Simulation summary

| formula | space group | method | result |
|---|---|---|---|
| LaGaOSeS | #11 | BEEF-vdW | formation energy -1.9 eV/atom |
| Ca3NBi | #194 | DFT-HSE06 | frequency of the lowest Γ-point optical mode (negative values denote imaginary frequencies) 49.68 cm⁻¹ |
| delafossite copper aluminum dioxide | #166 | HSE06+BSE | real part of the complex refractive index at 589 nm with excitonic effects 2.464 |
| La4Sc4SeS | #12 | SevenNet-l3i5 (machine-learned potential) | arithmetic mean of the Voigt and Reuss shear moduli 14.24 GPa; Young's modulus (Voigt–Reuss–Hill average) 38.53 GPa; ν_H 0.352; longitudinal wave velocity of the polycrystalline aggregate 3.438 km/s; polycrystalline transverse sound velocity 1.641 km/s; Debye characteristic temperature from elastic data 184.1 K |